Computed values

## zinc cadmium oxide (Zn$_2$CdO$_3$) in Cmc2$_1$, (100) slab, film thickness 10.1 Å
r2SCAN meta-GGA results
mean nearest-neighbor separation: 1.964 Å
slab thickness between the outermost nuclei: 8.753 Å
shortest nearest-neighbor distance: 1.864 Å

## ThCuAsO in P4/nmm, (100) surface, 5.9 Å film
r2SCAN meta-GGA results
mean nearest-neighbor separation: 2.336 Å
slab thickness between the outermost nuclei: 4.232 Å
shortest nearest-neighbor distance: 2.212 Å

## intermetallic Pt$_5$Zn$_2$Al (100) surface in Pbam, film thickness 13.5 Å
r2SCAN meta-GGA results
mean nearest-neighbor separation: 2.563 Å
slab thickness between the outermost nuclei: 12.48 Å
shortest nearest-neighbor distance: 2.455 Å

## intermetallic Sr$_3$Ir$_2$Ga$_4$ (010) surface in C2/m, film thickness 6.7 Å
GGA-PBEsol results
mean nearest-neighbor separation: 2.664 Å
slab thickness between the outermost nuclei: 4.779 Å
shortest nearest-neighbor distance: 2.382 Å

## intermetallic Pd$_4$Cu (110) surface in I4/mmm, film thickness 7.7 Å
r2SCAN meta-GGA results
mean nearest-neighbor separation: 2.634 Å
slab thickness between the outermost nuclei: 5.787 Å
shortest nearest-neighbor distance: 2.552 Å

## intermetallic LaPdCuSn$_2$ (100) surface in P4/nmm, film thickness 9.0 Å
r2SCAN meta-GGA results
mean nearest-neighbor separation: 2.727 Å
slab thickness between the outermost nuclei: 7.332 Å
shortest nearest-neighbor distance: 2.581 Å

## sodium molybdenum fluoride (NaMoF$_6$) in Fm$\bar{3}$m, (001) slab, film thickness 12.5 Å
r2SCAN meta-GGA results
mean nearest-neighbor separation: 1.926 Å
slab thickness between the outermost nuclei: 12.15 Å
shortest nearest-neighbor distance: 1.831 Å

## barium nickel silicide (BaNiSi) in Cmce, (001) slab, film thickness 7.5 Å
r2SCAN meta-GGA results
mean nearest-neighbor separation: 2.557 Å
slab thickness between the outermost nuclei: 6.289 Å
shortest nearest-neighbor distance: 2.126 Å

## BiTeS in C2/m, (110) surface, 16.4 Å film
GGA-PBEsol results
mean nearest-neighbor separation: 2.728 Å
slab thickness between the outermost nuclei: 14.84 Å
shortest nearest-neighbor distance: 2.543 Å

## intermetallic RbNaTlBi (11$\bar{2}$0) surface in R3m, film thickness 10.6 Å
r2SCAN meta-GGA results
mean nearest-neighbor separation: 3.274 Å
slab thickness between the outermost nuclei: 8.427 Å
shortest nearest-neighbor distance: 3.063 Å

## Rb2NiS2, (010) film, about 11 Å thick (on the ordered crystal's own axes), with Se for the outermost S
GGA-PBEsol results
mean nearest-neighbor separation: 2.634 Å
out-of-plane distance between the outermost atoms: 10.04 Å
first-neighbor distance from a substitutional site to the film's host atoms: 2.328 Å

## scandium orthoaluminate (010) surface in P2$_1$/m, film thickness 8.1 Å
HSE06 hybrid DFT results
mean nearest-neighbor separation: 1.819 Å
slab thickness between the outermost nuclei: 6.623 Å
shortest nearest-neighbor distance: 1.683 Å

## IrSnSe in P21/c, (010) surface, 9.5 Å film
r2SCAN meta-GGA results
mean nearest-neighbor separation: 2.477 Å
slab thickness between the outermost nuclei: 8.242 Å
shortest nearest-neighbor distance: 2.353 Å

## Ga$_3$AlP$_3$Sb (11$\bar{2}$0) surface in R3m, film thickness 7.9 Å
HSE06 hybrid DFT results
mean nearest-neighbor separation: 2.376 Å
slab thickness between the outermost nuclei: 7.290 Å
shortest nearest-neighbor distance: 2.319 Å

## lead palladium chloride (Pb$_2$PdCl$_6$) in P2$_1$/c, (001) slab, film thickness 12.1 Å
HSE06 hybrid DFT results
mean nearest-neighbor separation: 2.482 Å
slab thickness between the outermost nuclei: 10.80 Å
shortest nearest-neighbor distance: 2.301 Å

## anatase titania (110) surface, film thickness 5.3 Å
r2SCAN meta-GGA results
mean nearest-neighbor separation: 1.817 Å
slab thickness between the outermost nuclei: 4.364 Å
shortest nearest-neighbor distance: 1.791 Å